Formula	System	Functional	Remark	Dopant solution energy per Ga atom, β-Ga$_2$O$_3$ consumed and monoclinic HfO$_2$ released [eV per Ga]	Doping-induced change in the vacuum level difference (dopant-side surface minus opposite surface) [eV]
vacuum-separated Hf$_{0.5}$Zr$_{0.5}$O$_2$ (101) slab containing 6 cation planes and constructed from the tetragonal structure (space group P42/nmc)	orientation referred to a 3.6 × 3.6 × 5.2 Å cell, alternate Hf and Zr planes, clean slab, 2 Ga replacing Hf and 1 O vacancy per 45 Å² lateral cell, dopants in the second cation plane	r²SCAN+rVV10	not checked against measurements; the doped film is only metastable	0.545	-0.80